Calculated properties

When Au segregant at the Σ3 (111)[1-10] STGB in bcc Mo (solute swapped for a Mo atom 1.9 Å from the plane of the boundary, one per 0.69 nm² of boundary area) is calculated with r2SCAN meta-GGA (remark: this method missed its lab check), the segregation energy from a substitutional site in bulk Mo (negative if bound) is -0.75 eV.